| crystal | space group | case | method | result |
|---|---|---|---|---|
| triclinic F6 Sb1 Te2 | P-1 | H_i defect | r²SCAN+rVV10, against HSE06's band edges | formation energy of interstitial H⁺ with the Fermi level at the valence band maximum 0.20 eV |
| hexagonal Al1 N2 Ta1 | P6_3/mmc | H_i defect | r²SCAN, against HSE06's band edges | formation energy of interstitial H⁺ with the Fermi level at the valence band maximum 1.49 eV |
| rhombohedral Cs1 S2 Tb1 | R-3m | H_i defect | the study of a defect (r²SCAN+rVV10, against HSE06's band edges) | formation energy of interstitial H⁺ with the Fermi level at the valence band maximum 0.00 eV; defect formation energy at mid-gap under the most favorable growth conditions 1.49 eV |
| orthorhombic Be1 Hg1 Te2 | Pna2_1 | H_i defect | the study of a defect (r²SCAN+rVV10, against HSE06's band edges) | formation energy of interstitial H⁺ with the Fermi level at the valence band maximum 1.13 eV; defect formation energy at mid-gap under the most favorable growth conditions 1.78 eV |
| hexagonal Nb3 O6 Y1 | P6_322 | H_i defect | r²SCAN, against HSE06's band edges | formation energy of interstitial H⁺ with the Fermi level at the valence band maximum 1.78 eV |
| LuZnAsO | R-3m | interstitial H | r²SCAN, against HSE06's band edges | formation energy of interstitial H⁺ with the Fermi level at the valence band maximum 1.91 eV |
| trigonal Mg1 Si4 Sn5 Te12 | P312 | H_i defect | r²SCAN+rVV10, against HSE06's band edges | formation energy of interstitial H⁺ with the Fermi level at the valence band maximum 1.78 eV |
| monoclinic Sb1 Se2 | C2/m | H_i defect | r²SCAN+rVV10, against HSE06's band edges | formation energy of interstitial H⁺ with the Fermi level at the valence band maximum 1.00 eV |
| orthorhombic Ba1 Li1 S3 Sc1 | Cmcm | H_i defect | the study of a defect (r²SCAN, against HSE06's band edges) | formation energy of interstitial H⁺ with the Fermi level at the valence band maximum -0.07 eV; defect formation energy at mid-gap under the most favorable growth conditions 1.14 eV |
| β-HgS | - | H_i defect | r²SCAN+rVV10, against HSE06's band edges | formation energy of interstitial H⁺ with the Fermi level at the valence band maximum 0.22 eV |
| tetragonal Be4 C5 Si3 | I-4m2 | H_i defect | r²SCAN, against HSE06's band edges | formation energy of interstitial H⁺ with the Fermi level at the valence band maximum 0.63 eV |
| monoclinic Cu2 K1 Rb1 Te2 | Cm | H_i defect | the study of a defect (r²SCAN, against HSE06's band edges) | formation energy of interstitial H⁺ with the Fermi level at the valence band maximum 1.80 eV |